DFT results

With PET-MAD-S 1.6 (machine-learned potential), we obtain for HfZr3Ti3Ga [P3m1, trigonal] a C11 of 105.8 GPa, a C12 of 114.6 GPa, a C13 of 61.00 GPa, a C33 of 158.2 GPa and a C44 of 29.70 GPa.
With PET-MAD-S 1.6+D3(BJ) (machine-learned potential), we obtain for LuBiO4 [I41/amd] (remark: doubtful: the cell is unstable against strain in DFT) a C11 of 206.1 GPa, a C12 of 53.58 GPa, a C13 of 87.81 GPa, a C33 of 305.1 GPa and a C44 of 47.57 GPa.
Calculations on FeMn4In5 [P4/mmm, tetragonal] with SevenNet-l3i5 (machine-learned potential) (remark: doubtful: it relaxed to a cell whose proportions differ from the given one's by over 8%) yield a C11 of 90.11 GPa, a C12 of 98.78 GPa, a C13 of 80.18 GPa, a C33 of 74.98 GPa and a C44 of 35.74 GPa.
With DFT-PBEsol, we obtain for Fe3Zn [Fm-3m] (remark: doubtful: the cell is unstable against strain in DFT) a C11 of 141.3 GPa, a C12 of 196.0 GPa and a C44 of 124.4 GPa.
With hybrid DFT (HSE06), we obtain for NbVN [P4/nmm, tetragonal] (remark: doubtful) a C11 of 502.6 GPa.
With MACE-MPA-0 (machine-learned potential), we obtain for CaHfNb2O8 [I-4m2, tetragonal] a C11 of 216.9 GPa, a C12 of 72.88 GPa, a C13 of 87.18 GPa, a C33 of 273.6 GPa and a C44 of -78.75 GPa.
Calculations on Sc2AuGe3 [P3m1, trigonal] with PET-MAD-S 1.6 (machine-learned potential) yield a C11 of 111.1 GPa, a C12 of 117.2 GPa, a C13 of 69.17 GPa, a C33 of 95.53 GPa and a C44 of 37.33 GPa.
With MACE-MPA-0 (machine-learned potential), we obtain for SrAg2Te2 [P-3m1, trigonal] (remark: doubtful: the cell is unstable against strain in DFT) a C11 of 50.01 GPa, a C12 of 32.86 GPa, a C13 of 23.76 GPa, a C33 of 55.67 GPa and a C44 of -16.88 GPa.